DFT results

Task: estimate the r2SCAN with semicore states result for an O atom (bonded to 2 Ga and 2 Zn at 1.96 to 2.07 Å) in underdense amorphous InGaZnO₄ of density 5.24 g/cm³ (no defects, quench #6) (remark: such values missed their lab check; a learned potential made the glass).
Answer: nuclear quadrupole coupling constant C_Q of ¹⁷O 1.76 MHz